First-principles data

amorphous InGaZnO4 quenched at 3 K/ps, 12 non-hydroxyl O atoms (those within 4 Å of the defect) at interstitial H (charge +1; as a hydroxyl; nearest metals Ga at 2.5 Å, Zn at 2.7 Å, Zn at 2.7 Å, In at 2.8 Å and Zn at 2.8 Å) by r2SCAN meta-GGA (remark: not checked against measurements; a learned potential made the glass; without the cell's charged background, about 0.2 eV higher per unit of positive charge) => mean initial-state O 1s binding-energy shift (relative to the same atoms without the defect) 0.08 eV